| Formula | Space group | Functional | Result |
|---|---|---|---|
| C$_{20}$H$_{20}$O$_{6}$ | P$\bar{1}$, triclinic | r2SCAN + SOC | valence spin splitting 0.00 meV; valence spin splitting coefficient α 0.00 eV Å; conduction spin splitting 0.00 meV; conduction spin splitting coefficient α 0.00 eV Å |
| ordered Rb$_{0.5}$K$_{0.25}$Li$_{0.25}$Br | Imma, orthorhombic | r2SCAN + SOC | valence spin splitting 0.00 meV; valence spin splitting coefficient α 0.00 eV Å; conduction spin splitting 0.00 meV; conduction spin splitting coefficient α 0.00 eV Å |
| C3H5LiO2 | P21/c | r2SCAN + SOC | valence spin splitting 0.00 meV; valence spin splitting coefficient α 0.00 eV Å; conduction spin splitting 0.00 meV; conduction spin splitting coefficient α 0.00 eV Å |
| GeBrCl | P$\bar{1}$, triclinic | r2SCAN + SOC | valence spin splitting 0.00 meV; valence spin splitting coefficient α 0.00 eV Å; conduction spin splitting 0.00 meV; conduction spin splitting coefficient α 0.00 eV Å |
| potassium silver aluminum hydride K$_{2}$AgAlH$_{6}$ | I4/mmm, tetragonal | r2SCAN + SOC | valence spin splitting 0.00 meV; valence spin splitting coefficient α 0.00 eV Å; conduction spin splitting 0.00 meV; conduction spin splitting coefficient α 0.00 eV Å |
| KSrBe$_{2}$(BO$_{3}$)$_{2}$F | P6$_{3}$/m, hexagonal | r2SCAN + SOC | valence spin splitting 0.00 meV; valence spin splitting coefficient α 0.00 eV Å; conduction spin splitting 0.00 meV; conduction spin splitting coefficient α 0.00 eV Å |
| C$_{8}$H$_{8}$ClN$_{3}$S | P$\bar{1}$, triclinic | r2SCAN + SOC | valence spin splitting 0.00 meV; valence spin splitting coefficient α 0.00 eV Å; conduction spin splitting 0.00 meV; conduction spin splitting coefficient α 0.00 eV Å |
| C$_{27}$H$_{26}$O$_{5}$S | P1, triclinic | r2SCAN + SOC | valence spin splitting 0.00 meV; conduction spin splitting 0.00 meV |
| Rb2NaSbCl6 | Fm-3m | r2SCAN + SOC | valence spin splitting 0.00 meV; valence spin splitting coefficient α 0.00 eV Å; conduction spin splitting 0.00 meV; conduction spin splitting coefficient α 0.00 eV Å |
| CaHg(CO$_{3}$)$_{2}$ | R$\bar{3}$, rhombohedral | r2SCAN + SOC | valence spin splitting 0.00 meV; valence spin splitting coefficient α 0.00 eV Å; conduction spin splitting 0.00 meV; conduction spin splitting coefficient α 0.00 eV Å |
| BaCl$_{2}$F$_{8}$ | I$\bar{4}$, tetragonal | r2SCAN + SOC | valence spin splitting 2 meV; conduction spin splitting 0.00 meV |
| C$_{24}$H$_{20}$N$_{4}$ | I$\bar{4}$2m, tetragonal | r2SCAN + SOC | valence spin splitting 0.00 meV; conduction spin splitting 0.00 meV |
| magnesium scandium indium bromide MgScInBr$_{6}$ | P312, trigonal | r2SCAN + SOC | valence spin splitting 0.00 meV; valence spin splitting coefficient α 0.08 eV Å; conduction spin splitting 0.00 meV; conduction spin splitting coefficient α 0.05 eV Å |
| TlAtBr$_{2}$ | R$\bar{3}$m, rhombohedral | r2SCAN + SOC | valence spin splitting 0.00 meV; valence spin splitting coefficient α 0.00 eV Å; conduction spin splitting 0.00 meV; conduction spin splitting coefficient α 0.00 eV Å |
| lead yttrium fluoride PbYF$_{5}$ | C2/c, monoclinic | r2SCAN + SOC | valence spin splitting 0.00 meV; valence spin splitting coefficient α 0.00 eV Å; conduction spin splitting 0.00 meV; conduction spin splitting coefficient α 0.00 eV Å |
| Ag5Br4F | R3m | r2SCAN + SOC | valence spin splitting 0.00 meV; conduction spin splitting 0.00 meV |
| ABW-type LiZnPO$_{4}$·H$_{2}$O | - | r2SCAN + SOC | valence spin splitting 5 meV; valence spin splitting coefficient α 0.12 eV Å; conduction spin splitting 0.00 meV |
| Ba2CaBi2 | Ibam | r2SCAN + SOC | valence spin splitting 0.00 meV; valence spin splitting coefficient α 0.00 eV Å; conduction spin splitting 0.00 meV; conduction spin splitting coefficient α 0.00 eV Å |
| CdHCl | P2$_{1}$/c, monoclinic | r2SCAN + SOC | valence spin splitting 0.00 meV; valence spin splitting coefficient α 0.00 eV Å; conduction spin splitting 0.00 meV; conduction spin splitting coefficient α 0.00 eV Å |
| BaCdSbF | P4/nmm | r2SCAN + SOC | valence spin splitting 0.00 meV; valence spin splitting coefficient α 0.00 eV Å; conduction spin splitting 0.00 meV; conduction spin splitting coefficient α 0.00 eV Å |
| C$_{30}$H$_{18}$O$_{6}$ | P$\bar{1}$, triclinic | r2SCAN + SOC | valence spin splitting 0.00 meV; valence spin splitting coefficient α 0.00 eV Å; conduction spin splitting 0.00 meV; conduction spin splitting coefficient α 0.00 eV Å |
| tetragonal NaTaO$_{3}$ | - | r2SCAN + SOC | valence spin splitting 0.00 meV; valence spin splitting coefficient α 0.00 eV Å; conduction split off energy 0.43 eV; conduction spin splitting 0.00 meV; conduction spin splitting coefficient α 0.00 eV Å |
| C$_{16}$H$_{12}$N$_{2}$O$_{2}$ | P$\bar{1}$, triclinic | r2SCAN + SOC | valence spin splitting 0.00 meV; valence spin splitting coefficient α 0.00 eV Å; conduction spin splitting 0.00 meV; conduction spin splitting coefficient α 0.00 eV Å |
| ordered Cs$_{0.5}$Li$_{0.5}$LaS$_{2}$ | Cmcm, orthorhombic | r2SCAN + SOC | valence spin splitting 0.00 meV; valence spin splitting coefficient α 0.00 eV Å; conduction spin splitting 0.00 meV; conduction spin splitting coefficient α 0.00 eV Å |
| AgBCl$_{4}$ | P$\bar{4}$2c, tetragonal | r2SCAN + SOC | valence spin splitting 0.00 meV; conduction spin splitting 0.00 meV |
| TlIO$_{2}$Cl$_{2}$ | Cmcm, orthorhombic | r2SCAN + SOC | valence spin splitting 0.00 meV; valence spin splitting coefficient α 0.00 eV Å; conduction spin splitting 0.00 meV; conduction spin splitting coefficient α 0.00 eV Å |
| SrAl$_{2}$SiO$_{3}$N$_{2}$ | P2$_{1}$2$_{1}$2$_{1}$, orthorhombic | r2SCAN + SOC | valence spin splitting 0.00 meV; conduction spin splitting 0.00 meV |
| C10H8BrN | P21/c | r2SCAN + SOC | valence spin splitting 0.00 meV; valence spin splitting coefficient α 0.00 eV Å; conduction spin splitting 0.00 meV; conduction spin splitting coefficient α 0.00 eV Å |
| Cu2CdSiS4 | Pmn21 | r2SCAN + SOC | valence spin splitting 1 meV; valence spin splitting coefficient α 0.09 eV Å; conduction spin splitting 0.00 meV |
| potassium mercury tin sulfide K$_{2}$HgSnS$_{4}$ | C2, monoclinic | r2SCAN + SOC | valence spin splitting 0.00 meV; valence spin splitting coefficient α 0.06 eV Å; conduction spin splitting 0.00 meV |
| thallium actinium sulfide TlAcS$_{2}$ | R$\bar{3}$m, rhombohedral | r2SCAN + SOC | valence spin splitting 0.00 meV; valence spin splitting coefficient α 0.00 eV Å; conduction spin splitting 0.00 meV; conduction spin splitting coefficient α 0.00 eV Å |
| intermetallic Ca$_{2}$Pb | Pnma, orthorhombic | r2SCAN + SOC | valence spin splitting 0.00 meV; valence spin splitting coefficient α 0.00 eV Å; conduction spin splitting 0.00 meV; conduction spin splitting coefficient α 0.00 eV Å |